Simulation summary

Calculations on a surface Ta atom (bonded to 5 N, and to O of the adsorbate; 0.6 Å below the adsorbate-free surface's top heavy atom; one of 2 alike) beside reacted HCOOH (split into CHO2 (on Ta) and H (on N)) on structurally distorted (100)-oriented cubic TaN with a bare surface (adsorption density 0.65 nm⁻²) with PBEsol ΔSCF on r²SCAN+rVV10 geometries (remark: its lab check passed, but had no case like this; the thin slab distorts; the surface is metastable, as it has a lower form; the slab is probably too thin, so it may be 0.4 eV off; its calibration, in a metal, may not carry over; other products may be lower) yield a Ta 4f7/2 binding energy (referenced to the Fermi level, calibrated to one measured line) of 23.87 eV.

With HSE06 ΔSCF on r²SCAN+rVV10 geometries, we obtain for a Ta atom (bonded to 5 O, and to O of the surface) of intact adsorbed Ta(OEt)5 on OH-terminated α-cristobalite SiO2(101) bearing 4.9 single Si–OH groups per square nanometer (adsorption density 0.61 nm⁻²) (remark: its lab check passed, but had no case like this; its calibration, in a metal, may not carry over; less sure for a transition metal in a compound) a binding energy Eb of the tantalum 4f7/2 level with respect to the vacuum level of the surface without adsorbates (calibrated to one measured line) of 31.51 eV.